Calculated properties

Mn1 N4 Ni1 Ti2 in P2₁/m
functional: DFT-r2SCAN
formation energy per atom: -1.1 eV per atom